DFT results

Ag₈Pd in P3̄m1, No. 164 | SG4 | electronic DOS in a window of about ±0.2 eV centered on the Fermi energy 0.295 states/eV per atom
KMg4PAs2 in P4/mmm, at 2 GPa | GW (G0W0@r2SCAN) | calculated E_gap 1.98 eV
As₃MnPd₄Y₂ in P4̄m2, No. 115 | r2SCAN (remark: doubtful: it includes the strain energy of another functional's geometry) | formation energy -0.89 eV per atom
CuMg₂ScSe₄ in I4̄, No. 82, at 6 GPa | PBE0 | calculated lowest direct bandgap 4.068 eV
ClCs₂N₃ in P4/mbm, No. 127 | PBEsol | m_e* 0.72 m₀
Mo₂Pb₂Se₁₀V in P3̄m1, No. 164 | OFR2 (remark: doubtful: it includes the strain energy of another functional's geometry) | formation energy -0.26 eV per atom
As₃PbPd₄Sr₂ in P4̄m2, No. 115 | PET-MAD-S 1.6 (machine-learned potential) | formation energy -0.77 eV per atom
BaHfNbO₆Pb in P4/nmm, No. 129 | PBEsol+DMFT | largest paramagnetic-state d-shell local moment at long times 0.412 μB | largest instantaneous d-shell magnetic moment 1.479 μB | quasiparticle mass renormalization 1.416
CoSnO3 in R-3, -3% uniaxial strain along [0001] | TPSS | net spin moment 0.60 Bohr magnetons per atom
LuOSi in R3̄m, No. 166 | HSE06 | calculated lowest direct bandgap 1.659 eV | directionally averaged hole effective mass (harmonic mean) 0.618 m₀ | Voigt–Reuss–Hill shear modulus 73.09 GPa | VRH-averaged elastic modulus E 181.5 GPa | c11 225.5 GPa | c12 84.53 GPa
Co₂Ge₂Pd in P4/mbm, No. 127 | MACE-MPA-0 (machine-learned potential) | formation energy -0.21 eV per atom
CdSnAs2 in Pmm2 | LDA | calculated E_gap 0.00 eV; vs observed: CdSnAs2 (chalcopyrite, I-42d): band gap = 0.26 eV
As₄Ba₂HgMg in I4̄m2, No. 119 | PBEsol | formation energy -0.70 eV per atom
YGaN2 in C2/m | r2SCAN | formation energy -1.01 eV per atom
HfTa2C in Cmmm | PBEsol | V/N 15.7 Å³ per atom
CoNb₇ in Pm3̄, No. 200 | r2SCAN | electronic DOS in a window of about ±0.2 eV centered on the Fermi energy 1.105 states/eV per atom
Mg₆SSe₄Te in C2/m, No. 12 | PBEsol | V/N 20.7 Å³ per atom
AlIr₂Ti in Fm3̄m, No. 225 | rVV10 | V/N 14.8 Å³ per atom
Ge₂Ir₃Nb₃Si in P6̄2m, No. 189 | PET-OMat-S (machine-learned potential) | B_0 224 GPa
Mo₄Ti₃ in I4/mmm, No. 139, -1.6% biaxial strain in the (001) plane | PET-MAD-S 1.6 (machine-learned potential) | V/N 15.9 Å³ per atom
CsNaCd2Sb2 in P-3m1 | PBEsol (remark: without LO-TO splitting) | highest phonon wavenumber at q = 0 (without LO–TO splitting) 178 cm^-1
ZnSnO₃ (zinc metastannate) in Amm2, No. 38 | LDA | m_e* 0.22 m₀
Sr2AuIn in Amm2 | r2SCAN | V/N 32.7 Å³ per atom
Hf2VSi2 in P4/mbm | SCAN | formation energy -0.74 eV per atom
Li2CaPbCl6 in R3, -1.5% uniaxial strain along [0001] | r2SCAN | calculated E_gap 4.46 eV
FeAu2In in Pmmm, +3% uniaxial strain along [100] | PBEsol (remark: doubtful) | maximum first-shell bond length around gold 2.900 angstrom
Au₃Mo in R3̄m, No. 166 | EAM (force field) | V/N 17.1 Å³ per atom
delafossite CuGaO2 in R-3m, +1.12% shear strain between [1-100] and [0001] | SOGGA11 | strain energy E_s 0.191 meV/atom | shearing stress (τ) 0.428 GPa
AlAs₂Cu₂Hf₂Si in P4̄m2, No. 115 | r2SCAN | V/N 16.1 Å³ per atom
SnO (tin monoxide) in Cmce, No. 64, at 6 GPa | HSE06+D3 | m_e* 0.24 m₀
CoPtRu₂Si₅ in P3m1, No. 156, on the lattice of CoPtNi2Si5 | OFR2 | electronic DOS in a window of about ±0.2 eV centered on the Fermi energy 0.549 states/eV per atom
Ni₇Ti in P6̄m2, No. 187 | r2SCAN (remark: doubtful) | electronic DOS in a window of about ±0.2 eV centered on the Fermi energy 1.327 states/eV per atom | Voigt–Reuss–Hill shear modulus 74.48 GPa | VRH-averaged elastic modulus E 199.9 GPa | c11 321.8 GPa | c12 166.8 GPa | c13 144.0 GPa